Calculated properties

Task: estimate the PET-OMat-S (machine-learned potential) result for cubic AlIr2Nb in Fm-3m.
Answer: formation energy per atom -0.50 eV/atom

Task: estimate the r²SCAN result for rhombohedral CuCd4O5 in R3m (under 8 GPa pressure).
Answer: lattice parameter a 3.428 Å, unit-cell parameter c 42.56 Å, density 6.822 g/cc, mean nearest-neighbour (NN) spacing 2.073 Å and mean bond length between the Cu site and its 4 nearest neighbours 1.975 Å

Task: estimate the HSE result for orthorhombic NiPt2Ti2ZrGe3 in Imm2.
Answer: V/N 17.2 Å³ per atom

Q: What does HSE give for rhombohedral NiCrF6 in R-3 (biaxial ε∥ = -2%, (0001) plane)?
A: The calculated minimum direct band gap is 2.774 eV, the maximum local spin moment is 1.814 Bohr magnetons, the strain energy is 1.296 meV/atom and the mean in-plane stress σ∥ (positive = tensile) is -0.881 GPa.

Q: What does r²SCAN give for La2AgAuO4 in P-1 (+1% uniaxial strain along [010])?
A: The strain energy is 0.403 meV/atom and the σ (uniaxial, tension positive) is 0.806 GPa.

Task: estimate the GGA-PBEsol result for Rb3TaSeTe3 in R3m.
Answer: static dielectric constant 8.8

Task: estimate the HSE result for tetragonal Ni2CaSb2 in P4/nmm (remark: doubtful: it includes the strain energy of another functional's geometry).
Answer: formation energy per atom -0.58 eV/atom

Task: estimate the PBEsol+SOC result for cubic Co3Al in Pm-3m (biaxial ε∥ = +1.5%, (001) plane).
Answer: near-Fermi-level density of states (DOS, window half-width ≈ 0.2 eV) 1.590 states/eV per atom, maximum local spin moment 1.382 Bohr magnetons and largest single-atom μ_orb (magnitude) 0.108 Bohr magnetons